{"compound": "P at the Σ5 (210)[001] symmetric tilt grain boundary in fcc Rh", "system": "solute in interstitial positions, 3.1 per nm² of boundary area", "method": "r2SCAN", "minimum P–Rh separation [angstrom]": 2.25, "net atomic charge of the P solute from Bader analysis [e]": 0.09, "additional expansion perpendicular to the boundary plane vs. the clean boundary [angstrom]": 0.25}